| Formula | Space group | Functional | Remark | Result |
|---|---|---|---|---|
| Pu2InK3S6 | C2/m | r2SCAN+rVV10 shifted to the HSE06 gap | - | refractive index at 589 nm (perpendicular to the ab plane) 2.17; refractive index at 589 nm (at 31° from b) 2.57; refractive index at 589 nm (at 31° from a) 2.64 |
| Zn13Eu | Fm-3c | r2SCAN | - | magnetisation 0.38 T; spin polarisation at Fermi level 20 % |
| PaPdRbS3 | Cmcm | r2SCAN+rVV10 | - | volume 24.2 Å³ per atom |
| Pb3K2Cl8 | C2/m | r2SCAN | - | r2SCAN gap without the coupling 3.83 eV |
| Ir4FeV5 | P4/mmm | r2SCAN | - | colour CIELAB (L*) 81; colour CIELAB (a*) 0.00; colour CIELAB (b*) -3; colour CIELAB (C*) 3 |
| CuSr3Ge3 | C2/m | r2SCAN | - | volume 26.4 Å³ per atom |
| MgRuSb | P4/nmm | r2SCAN | - | shear modulus 43.2 GPa; Young's modulus 113 GPa; Poisson ratio 0.31; density 7.00 g/cm³; hydrostatic bulk modulus 96.6 GPa; universal anisotropy index 1.6 |
| Ag3TiS4 | I-42m | r2SCAN | - | mean interband ε2 from 800 to 2500 nm 6.1 |
| PdIrMg4Si2 | P-6m2 | r2SCAN | - | colour CIELAB (L*) 75; colour CIELAB (a*) 1; colour CIELAB (b*) 2; colour CIELAB (C*) 3 |
| tau-manganese aluminum | P4/mmm | r2SCAN | - | quadrupole coupling size (Al) 2.81 MHz; highest NQR line (Al) 0.843 MHz |
| Al2Au2Sm | P4/nmm | r2SCAN | - | mean Bader charge (Sm) 1.63 e; mean Bader charge (Au) -2.49 e; mean Bader charge (Al) 1.67 e |
| NpPbNa2F8 | Pmmm | r2SCAN+U | - | volume 14.9 Å³ per atom |
| MnK2Cl2F2 | I4/mmm | r2SCAN+U | - | mean Bader basin volume (K) 19.1 Å³; mean Bader basin volume (Mn) 10.4 Å³; mean Bader basin volume (Cl) 32.8 Å³; mean Bader basin volume (F) 15.0 Å³ |
| Pd2Hf | Cmcm | r2SCAN | - | states at Fermi level with spin-orbit coupling 0.40 per eV per atom |
| Sc2ZnIn | P4/mmm | r2SCAN | - | mean Bader basin volume (Sc) 12.9 Å³; mean Bader basin volume (Zn) 25.3 Å³; mean Bader basin volume (In) 30.9 Å³ |
| AlAu2MgSr | I-4m2 | r2SCAN | - | wavelength (dip in reflectance) 440 nm; reflectance (dip in reflectance) 56 % |
| Ta2TiSb | Ama2 | r2SCAN | - | bulk modulus 172 GPa |
| Nb3AsSe3 | P63/m | r2SCAN | - | interband ε2 (0.5 eV) 27; interband ε2 (0.75 eV) 21; interband ε2 (1 eV) 17; interband ε2 (1.25 eV) 16; interband ε2 (1.5 eV) 14; interband ε2 (2 eV) 11 |
| CsKMnI4 | P21/m | r2SCAN+U+rVV10 shifted to the HSE06 gap | - | refractive index at 589 nm (nearly perpendicular to the bc plane) 1.87; refractive index at 589 nm (at 8° from b) 1.87; refractive index at 589 nm (along c) 1.89 |
| CuNi3O4 | Cmmm | r2SCAN+U | - | mean electron mass 2.70 electron masses |
| OsRb2Br6 | I4/mmm | r2SCAN+rVV10 | - | electrons per atom (filled shells, Rb 4p) 6.0; band centre from the valence band top (filled shells, Rb 4p) -10.45 eV; electrons per atom (filled shells, Os 5d) 6.3; band centre from the valence band top (filled shells, Os 5d) -3.39 eV; electrons per atom (filled shells, Br 4p) 5.4; band centre from the valence band top (filled shells, Br 4p) -2.86 eV |
| MnBaLi3N3 | R-3 | r2SCAN | - | field gradient Vzz (N) -1.22 ×10²¹ V/m²; field gradient's asymmetry (N) 0.42; quadrupole coupling size (N) 0.602 MHz; highest NQR line (N) 0.514 MHz |
| Ca3YS4 | Cmmm | r2SCAN | metallic, and in good metals electrons carry most of the heat | bulk over shear modulus 1.45; longitudinal sound speed 6.56 km/s; transverse sound speed 3.93 km/s; mean sound speed 4.35 km/s; Debye temperature 460 K; minimum lattice thermal conductivity 1.0 W/(m K) |
| BaCrP2O8 | P-3 | r2SCAN+U | - | nearest neighbours (P–O) 1.52 Å; nearest neighbours (Cr–O) 1.90 Å; nearest neighbours (Ba–O) 2.87 Å |